Computed values

W_Al in Al$_{3}$Ta(110) (Al termination, depth 5.3 Å) by r2SCAN+rVV10 on rescaled rev-vdW-DF2 geometries (remark: the same calculation in rev-vdW-DF2 missed its lab check on pure metals) → substitution energy (W taken from solid W, Al returned to solid Al) 2.04 eV